Calculated properties

Task: estimate the PBE0 result for rhombohedral Lu2Al2GaN5 (R-3m, #166) (uniaxially strained by -1.2% along [1-100]).
Answer: theoretical E_g (direct) 3.806 eV

Q: What does DFT (r2SCAN) give for monoclinic K3NaH2O2Cl2 (Pm, #6)?
A: The relative permittivity ε_r (electronic contribution, averaged over directions) is 2.282 and the long-wavelength index of refraction (isotropic average) is 1.511.

Task: estimate the DFT (r2SCAN) result for NaAgAsCl6 (C2) (remark: doubtful: two programs disagree under PBEsol).
Answer: c lattice constant 6.038 angstrom and ⟨d⟩ from the Na site to its 6 NNs 2.868 angstrom

Q: What does GFN1-xTB (tight binding) give for trigonal W2SnMoS8 (P3m1, #156) (remark: doubtful: it relaxed to a cell whose proportions differ from the given one's by over 8%)?
A: The cell volume per atom is 17.1 A^3/atom.

Task: estimate the vdW-DF-cx result for rhombohedral Sc2S2Se (R-3m, #166).
Answer: electron effective mass m* 0.79 m₀

Q: What does HISS give for monoclinic magnesium molybdate (P21/c, #14)?
A: The bulk modulus K is 19 GPa.

Task: estimate the r2SCAN+D3(BJ) result for monoclinic SrPb2Br5Cl (Cm, #8) (at the lattice parameters of CaPb2Br5Cl).
Answer: theoretical band gap E_g 3.79 eV

Task: estimate the DFT (LDA) result for thortveitite (scandium disilicate) ((100) biaxial strain, ε = +3%).
Answer: theoretical E_g (direct) 4.241 eV

Q: What does LAK give for tetragonal BaTeSe2 (P4mm, #99) ((001) biaxial strain, ε = +1%)?
A: The elastic strain energy is 2.644 meV per atom and the half-trace of the in-plane stress tensor (compression negative) is 1.267 GPa.

Q: What does hybrid DFT (HSE06) give for cubic HfPtNiZn (F-43m, #216) (remark: without LO-TO splitting)?
A: The highest phonon wavenumber at q = 0 (without LO–TO splitting) is 165 1/cm.

Q: What does MN15-L give for RbBaHgBi (F-43m)?
A: The hole eff. mass (directional harmonic avg.) is 0.393 m₀.

Task: estimate the DFT (PBEsol) result for tetragonal TiVRu2Si4 (P4/mmm, #123).
Answer: bulk modulus K 209 GPa

Q: What does PBEsol+SOC give for rhombohedral CoNi3 (R-3m, #166)?
A: The average DOS within approximately ±0.2 eV of the Fermi level is 1.274 states/eV per atom, the highest spin magnetic moment among all atomic sites is 1.686 μB and the max. abs. orbital moment on a single atom is 0.071 μB.
When CoNi3 (Fm-3m) is measured, the ordered moment is 1.9 μB (for Co, neutron diffraction).

Q: What does DFT (r2SCAN) give for orthorhombic Na2PtSe2 (Cmc21, #36)?
A: The cell volume per atom is 22.5 A^3/atom.

Q: What does DFT (PBEsol) give for Cd3Zn2Se3STe (Cm)?
A: The E_form is -0.56 eV/atom.

Q: What does DFT (r2SCAN) give for monoclinic Cd3ZnSe3Te (Cm, #8) (uniaxially strained by +1.5% along [100])?
A: The min. optical phonon freq. at Γ (imag. as negative) is 30.51 1/cm.

Q: What does r2SCAN+D3(BJ) give for monoclinic ScSbO4 (P21/c, #14)?
A: The E_form is -2.61 eV/atom.

Task: estimate the PBEsol+SOC result for tetragonal RuPdSi2 (P4/mmm, #123).
Answer: average DOS within approximately ±0.2 eV of the Fermi level 0.438 states/eV per atom and average Fermi velocity 5.164 10⁵ m/s

Task: estimate the r2SCAN-L result for trigonal ordered In0.5Ga0.5N (P3m1, #156) (under uniaxial strain of -3% in the [0001] direction, other dimensions fixed).
Answer: elastic strain energy 11.66 meV per atom and uniaxial stress σ (positive in tension) -9.402 GPa

Task: estimate the hybrid DFT (HSE06) result for tetragonal Ti2TaSn (P4/mmm, #123).
Answer: cell volume per atom 18.0 A^3/atom

Task: estimate the DFT (PBEsol) result for rhombohedral Hg2Cd3S4Se (R3m, #160) (+3% biaxial strain in (0001), no Poisson relaxation).
Answer: elastic strain energy 17.88 meV per atom and half-trace of the in-plane stress tensor (compression negative) 3.504 GPa

Task: estimate the HSE06+D3(BJ) result for tetragonal tantalum tetrafluoride (I4/mmm, #139) ((001) biaxial strain, ε = -2%).
Answer: cell volume per atom 12.8 A^3/atom

Q: What does SOGGA11-X give for orthorhombic K2TaNbO6 (Imm2, #44)?
A: The theoretical band gap E_g is 5.52 eV.
Experiment gives KTa0.5Nb0.5O3 (alloy) a band gap of 3.6 eV.

Task: estimate the DFT (r2SCAN) result for trigonal Nb5WC3N3 (P3m1, #156).
Answer: E_form -0.84 eV/atom